Computed values

Y2In4O9 in Cm
functional: TM
remark: doubtful: it includes the strain energy of another functional's geometry
energy of mixing from Y2O3 and In2O3 in the C2/m structure: -2.924 meV/atom